Computed values

Within r2SCAN meta-GGA, Ag2Cu2Al(110) surface [I4mm] (6.3 Å slab) is found to have a work function of 4.58 eV.
Within rev-vdW-DF2, a nanosheet of 1T-platinum diselenide [P-3m1] (4L) is found to have a work function of 4.82 eV.
AgCrTe2(11-20) surface [P-3m1] (8.3 Å slab) was studied in GGA-PBEsol, where its work function equals 4.81 eV.
Within DFT-LDA, WC-type molybdenum phosphide(11-20) surface (6.4 Å slab) is found to have a work function of 4.82 eV.
Within r2SCAN meta-GGA, a nanosheet of YGaSe3 [P3m1] (2L) (remark: doubtful) is found to have a work function of 6.95 eV.
TiTaS2(100) surface [Imm2] (6.6 Å slab) was studied in GGA-PBEsol, where its work function equals 3.88 eV.
Within PW91, a (001) film of Ru2Al3 (about 7 Å thick) is found to have a work function of 3.29 eV.
A thin (11-20)-oriented layer of VTaC2 (~9 Å thick ({110} of the parent cubic lattice), outermost V replaced by Mo) was studied in GGA-PBE, where its work function equals 4.34 eV.
Within r2SCAN meta-GGA, LaNiBP(100) surface [P4/nmm] (12.1 Å slab) is found to have a work function of 3.26 eV.
Within GGA-PBE, a (001) film of NiGe (about 9 Å thick) is found to have a work function of 4.48 eV.
PtPdAuIn(110) surface [Pmm2] (7.1 Å slab) was studied in vdW-DF2, where its work function equals 4.85 eV.
Within GGA-PBE, the (10-11) surface of hcp Cd [P63/mmc] (9.5 Å film) (remark: doubtful: the cells may differ in a second way, such as a distortion that only some of them made, so their differences needn't come from the stated change) is found to have a work function of 4.06 eV. In experiments on Cd (P63/mmc), the work function is 4.04 eV (approximate, photoelectric threshold).
Within GGA-PBE, CoVP2(11-20) surface [P6_3/mmc] (4.9 Å slab) is found to have a work function of 4.90 eV.
A nanosheet of InCr2FeO4Cl4 was studied in RPBE (remark: not the ground state; doubtful), where its work function equals 5.91 eV.
CoAl2(11-20) surface [P-3m1] (6.9 Å slab) was studied in r2SCAN meta-GGA (remark: doubtful), where its work function equals 4.17 eV.
Within DFT-LDA, C40 vanadium disilicide(0001) surface [P6_422] (10.6 Å slab) (remark: doubtful) is found to have a work function of 4.38 eV. In experiments on VSi2 (P6222), the work function is 3.2 eV (298 K).
The (110) surface of rock-salt SnAs [Fm-3m] (6.1 Å film) was studied in GGA-PBEsol, where its work function equals 4.61 eV.
The (11-20) surface of ScIn2GaN4 [R-3m] (6.4 Å film) was studied in r2SCAN meta-GGA, where its work function equals 4.68 eV.
The (110) surface of rock-salt MnO [Fm-3m] (9.4 Å film) was studied in DFT-LDA (remark: not the ground state), where its work function equals 3.81 eV.
Within GGA-PBE, the (001) surface of TiGeSi [C2/c] (8.7 Å film) is found to have a work function of 3.81 eV.
Within vdW-DF-cx, FeB-type titanium monosilicide(100) surface [Pnma] (13.1 Å slab) is found to have a work function of 2.73 eV.
Within GGA-PBEsol, NiCu6(100) surface [C2/m] (8.3 Å slab) is found to have a work function of 4.68 eV.
Within r2SCAN meta-GGA, TiCrC2(11-20) surface [R-3m] (5.9 Å slab) is found to have a work function of 3.97 eV.
Within GGA-PBEsol, a thin (001)-oriented layer of Ni2GeSi (ca. 12 Å thick, in the ordered crystal's own setting, outermost Ge sites occupied by Ti) is found to have a work function of 3.91 eV.